Q: What does DFT-PBEsol give for the band of the Hf-O stretch of OH bonded to Hf (one mode per cell) at the reacting site after the step O-H* + RuCp2 → O-Ru(C5H5)* + CpH on hydroxylated monoclinic HfO₂(1̄11) with terminal and bridging OH densities of 2.3 and 2.3 nm⁻² respectively (in-plane cell area of 1.3 nm²) (remark: the product may have lower forms)?
A: The mean length of the bonds involved in the stretch is 2.039 Å.

Task: estimate the rev-vdW-DF2 result for the band of the antisymmetric C-H stretch of CH3 bonded to N (the higher in wavenumber of 2 such; 5 modes per cell) at the reacting site before the step O-Mo(NMe2)3* → O-MoH(NMe2)2* + MeN=CH2 (earlier: Mo(NMe2)4 binds at O-H and loses NMe2 as HNMe2) on α-cristobalite SiO₂(101) with a single-silanol density of 4.9 nm⁻² (in-plane cell area of 1.6 nm²).
Answer: mean length of the bonds involved in the stretch 1.100 Å

Task: estimate the DFT-PBEsol result for the band of the symmetric C-H stretch of CH3 bonded to Si (3 modes per cell) at the reacting site after the step SiMe3(NMe2) → SiMe3* + NMe2* on clean InAs(110) (in-plane cell area of 1.6 nm²) (remark: the product may have lower forms).
Answer: mean length of the bonds involved in the stretch 1.105 Å

Task: estimate the DFT-PBEsol result for the band of the Zn-C stretch of CH2 bonded to C and Zn (one mode per cell) at the reacting site before the step ZnEt* → Zn* + Et* (earlier: ZnEt2 dissociates at its bond to Et) on uncovered (0001) face of ruthenium (in-plane cell area of 1.0 nm²).
Answer: mean length of the bonds involved in the stretch 1.957 Å

Task: estimate the r²SCAN+rVV10 result for the band of the N-H stretch of weakly hydrogen-bonded NH2 bonded to Hf and Si (the lower in wavenumber of 2 such; one mode per cell) at the reacting site after the step N-H* + HfI4 → N-HfI3* + HI on β-Si₃N₄(0001) with NH₂ and NH coverages of 6.0 and 6.0 nm⁻² (in-plane cell area of 1.5 nm²) (remark: the product may have lower forms).
Answer: mean length of the bonds involved in the stretch 1.027 Å, Cartesian spring constant between the bonded atoms along the internuclear axis 35.6 eV/Å² and hydrogen-bonded H···I separation 2.54 Å

Q: What does r²SCAN+rVV10 give for the band of the C-C stretch of CH3 bonded to C (mixed with the C-C stretch of C bonded to three C and Ru; the lower in wavenumber of 2 such; one mode per cell) at the reacting site after the step Ru(dmbd)(CO)3 → Ru(dmbd)(CO)2* + CO* (dmbd = 2,3-dimethylbutadiene) on uncovered (110) face of molybdenum (in-plane cell area of 1.1 nm²) (remark: the product may have lower forms)?
A: The mean length of the bonds involved in the stretch is 1.499 Å, the Cartesian spring constant between the bonded atoms along the internuclear axis is 20.4 eV/Å² and the contribution of the assigned motion to the band is 42 %.

Q: What does rev-vdW-DF2 give for the band of the Ti-Cl stretch of Cl bonded to Ti (mixed with the Ti-O stretch of OH bonded to Ga and Ti; the higher in wavenumber of 2 such; one mode per cell) at the reacting site after the step O-H* + TiCl4 → O-TiCl3* + HCl on amorphous InGaZnO₄ with 6.9 OH/nm² (in-plane cell area of 1.2 nm²) (remark: one small patch, and a learned potential made the glass; the product may have lower forms)?
A: The mean length of the bonds involved in the stretch is 2.235 Å.

Q: What does rev-vdW-DF2 give for the band of the antisymmetric C-H stretch of CH3 bonded to C (the higher in wavenumber of 2 such; 4 modes per cell) at the reacting site after the step Si-H* + Ir(acac)3 → Si-Ir(acac)2* + Hacac on Si(100)-(2×1) with the dangling bond of each dimer atom saturated by H (in-plane cell area of 1.2 nm²) (remark: the product may have lower forms)?
A: The mean length of the bonds involved in the stretch is 1.098 Å.

Q: What does DFT-PBEsol give for the band of the Si-O stretch of OH bonded to Si (mixed with the bend of OH bonded to Si; motion of the slab's own bonds; 2 modes per cell) at the reacting site after the step O-H* + SiMe3(NMe2) → O-SiMe3* + HNMe2 on Si₀.₅Ge₀.₅(100) with OH on the Si atom and H on the Ge atom of every dimer, alternating sides along the row (in-plane cell area of 1.2 nm²) (remark: one random arrangement of the alloy; the product may have lower forms)?
A: The mean length of the bonds involved in the stretch is 1.667 Å.

Task: estimate the DFT-PBEsol result for the band of the Si-O stretch of O bonded to Ga and Si (mixed with the Ga-O stretch of O bonded to Ga and Si; one mode per cell) at the reacting site after the step O-H* + SiMe3(NMe2) → O-SiMe3* + HNMe2 on GaAs(110), with one OH on each top Ga and one H on each top As (1.4 nm² cell) (remark: the product may have lower forms).
Answer: mean length of the bonds involved in the stretch 1.654 Å

Q: What does rev-vdW-DF2 give for the band of the C-C stretch of CH3 bonded to C (mixed with the antisymmetric deformation of CH3 bonded to C; one mode per cell) at the reacting site after the step Pt(MeCp)Me3 → Pt(MeCp)Me2* + Me* on uncovered (111) face of iridium (in-plane cell area of 1.0 nm²) (remark: other bonds also changed, which the equation doesn't show; the product may have lower forms)?
A: The mean length of the bonds involved in the stretch is 1.477 Å.